GePdPtSi (space group Pmc2_1), neutral native platinum interstitial, 32-atom cell, from the pure elements / MACE-MPA-0 (machine-learned potential) / energy of formation: 1.0 eV